gaseous Zn(OH)(dmap), name: (1-dimethylamino-2-propoxo)(hydroxo)zinc by binary-encounter-Bethe (BEB) theory on G0W0 levels//ωB97X-D3(BJ) (remark: not checked against measurements) => total electron-impact ionization cross section at 70 eV 22.1 Å², total electron-impact ionization cross section at 100 eV 22.3 Å², total electron-impact ionization cross section at 200 eV 18.9 Å², total electron-impact ionization cross section at 500 eV 11.9 Å², total electron-impact ionization cross section at 1000 eV 7.44 Å²
gaseous In(OAc)2, name: bis(acetato)indium by binary-encounter-Bethe (BEB) theory on G0W0 levels//ωB97X-D3(BJ) (remark: not checked against measurements) => total electron-impact ionization cross section at 70 eV 19.5 Å², total electron-impact ionization cross section at 100 eV 19.8 Å², total electron-impact ionization cross section at 200 eV 16.7 Å², total electron-impact ionization cross section at 500 eV 10.4 Å², total electron-impact ionization cross section at 1000 eV 6.46 Å²
gaseous SbCl2, name: antimony dichloride by binary-encounter-Bethe (BEB) theory on G0W0 levels//ωB97X-D3(BJ) (remark: not checked against measurements) => total electron-impact ionization cross section at 70 eV 11.6 Å², total electron-impact ionization cross section at 100 eV 10.8 Å², total electron-impact ionization cross section at 200 eV 8.05 Å², total electron-impact ionization cross section at 500 eV 4.49 Å², total electron-impact ionization cross section at 1000 eV 2.66 Å²
gaseous RuCp(SiH3)(CO)2, name: dicarbonyl(cyclopentadienyl)(silyl)ruthenium by binary-encounter-Bethe (BEB) theory on G0W0 levels//ωB97X-D3(BJ) (remark: not checked against measurements) => total electron-impact ionization cross section at 70 eV 27.9 Å², total electron-impact ionization cross section at 100 eV 27.3 Å², total electron-impact ionization cross section at 200 eV 21.9 Å², total electron-impact ionization cross section at 500 eV 13.0 Å², total electron-impact ionization cross section at 1000 eV 7.93 Å²
gaseous NI2, name: nitrogen diiodide by binary-encounter-Bethe (BEB) theory on G0W0 levels//ωB97X-D3(BJ) (remark: not checked against measurements) => total electron-impact ionization cross section at 70 eV 12.5 Å², total electron-impact ionization cross section at 100 eV 11.6 Å², total electron-impact ionization cross section at 200 eV 8.58 Å², total electron-impact ionization cross section at 500 eV 4.78 Å², total electron-impact ionization cross section at 1000 eV 2.83 Å²
gaseous GaCl, name: gallium monochloride by binary-encounter-Bethe (BEB) theory on G0W0 levels//ωB97X-D3(BJ) (remark: not checked against measurements) => total electron-impact ionization cross section at 70 eV 6.94 Å², total electron-impact ionization cross section at 100 eV 6.62 Å², total electron-impact ionization cross section at 200 eV 5.26 Å², total electron-impact ionization cross section at 500 eV 3.25 Å², total electron-impact ionization cross section at 1000 eV 2.05 Å²
gaseous SbCl2(NiPr2), name: dichloro(diisopropylamido)antimony by binary-encounter-Bethe (BEB) theory on Hartree-Fock orbitals with an ωB97M-V threshold (remark: not checked against measurements) => total electron-impact ionization cross section at 70 eV 27.6 Å², total electron-impact ionization cross section at 100 eV 26.7 Å², total electron-impact ionization cross section at 200 eV 21.0 Å², total electron-impact ionization cross section at 500 eV 12.2 Å², total electron-impact ionization cross section at 1000 eV 7.33 Å²
gaseous MoMeCl2, name: dichloro(methyl)molybdenum by binary-encounter-Bethe (BEB) theory on G0W0 levels//ωB97X-D3(BJ) (remark: not checked against measurements) => total electron-impact ionization cross section at 70 eV 15.8 Å², total electron-impact ionization cross section at 100 eV 15.1 Å², total electron-impact ionization cross section at 200 eV 11.7 Å², total electron-impact ionization cross section at 500 eV 6.78 Å², total electron-impact ionization cross section at 1000 eV 4.08 Å²
gaseous GeH2Cl, name: chlorogermyl radical by binary-encounter-Bethe (BEB) theory on G0W0 levels//ωB97X-D3(BJ) (remark: not checked against measurements) => total electron-impact ionization cross section at 70 eV 8.03 Å², total electron-impact ionization cross section at 100 eV 7.47 Å², total electron-impact ionization cross section at 200 eV 5.54 Å², total electron-impact ionization cross section at 500 eV 3.07 Å², total electron-impact ionization cross section at 1000 eV 1.82 Å²
gaseous Hf(OMe)3(SMe), name: (methanethiolato)trimethoxohafnium by binary-encounter-Bethe (BEB) theory on G0W0 levels//ωB97X-D3(BJ) (remark: not checked against measurements) => total electron-impact ionization cross section at 70 eV 26.6 Å², total electron-impact ionization cross section at 100 eV 26.0 Å², total electron-impact ionization cross section at 200 eV 20.8 Å², total electron-impact ionization cross section at 500 eV 12.3 Å², total electron-impact ionization cross section at 1000 eV 7.46 Å²
gaseous RhCl2(OH), name: dichloro(hydroxo)rhodium by binary-encounter-Bethe (BEB) theory on G0W0 levels//ωB97X-D3(BJ) (remark: not checked against measurements; a ground state's spin is unsure) => total electron-impact ionization cross section at 70 eV 14.5 Å², total electron-impact ionization cross section at 100 eV 14.2 Å², total electron-impact ionization cross section at 200 eV 11.5 Å², total electron-impact ionization cross section at 500 eV 6.89 Å², total electron-impact ionization cross section at 1000 eV 4.20 Å²
gaseous SbMe2(OiPr), name: isopropoxodimethylantimony by binary-encounter-Bethe (BEB) theory on G0W0 levels//ωB97X-D3(BJ) (remark: not checked against measurements) => total electron-impact ionization cross section at 70 eV 22.0 Å², total electron-impact ionization cross section at 100 eV 21.2 Å², total electron-impact ionization cross section at 200 eV 16.5 Å², total electron-impact ionization cross section at 500 eV 9.57 Å², total electron-impact ionization cross section at 1000 eV 5.77 Å²
gaseous SeCl(NHtBu), name: (tert-butylamido)chloroselenium by binary-encounter-Bethe (BEB) theory on G0W0 levels//ωB97X-D3(BJ) (remark: not checked against measurements) => total electron-impact ionization cross section at 70 eV 21.9 Å², total electron-impact ionization cross section at 100 eV 21.0 Å², total electron-impact ionization cross section at 200 eV 16.3 Å², total electron-impact ionization cross section at 500 eV 9.39 Å², total electron-impact ionization cross section at 1000 eV 5.64 Å²
gaseous IrO, name: iridium monoxide by binary-encounter-Bethe (BEB) theory on G0W0 levels//ωB97X-D3(BJ) (remark: not checked against measurements; a ground state's spin is unsure) => total electron-impact ionization cross section at 70 eV 8.82 Å², total electron-impact ionization cross section at 100 eV 8.62 Å², total electron-impact ionization cross section at 200 eV 7.00 Å², total electron-impact ionization cross section at 500 eV 4.23 Å², total electron-impact ionization cross section at 1000 eV 2.59 Å²
gaseous YCp2H, name: bis(cyclopentadienyl)hydridoyttrium by binary-encounter-Bethe (BEB) theory on G0W0 levels//ωB97X-D3(BJ) (remark: not checked against measurements) => total electron-impact ionization cross section at 70 eV 29.4 Å², total electron-impact ionization cross section at 100 eV 28.2 Å², total electron-impact ionization cross section at 200 eV 22.0 Å², total electron-impact ionization cross section at 500 eV 12.7 Å², total electron-impact ionization cross section at 1000 eV 7.68 Å²
gaseous NS, name: nitrogen monosulfide by binary-encounter-Bethe (BEB) theory on G0W0 levels//ωB97X-D3(BJ) (remark: not checked against measurements) => total electron-impact ionization cross section at 70 eV 5.00 Å², total electron-impact ionization cross section at 100 eV 4.86 Å², total electron-impact ionization cross section at 200 eV 3.84 Å², total electron-impact ionization cross section at 500 eV 2.24 Å², total electron-impact ionization cross section at 1000 eV 1.35 Å²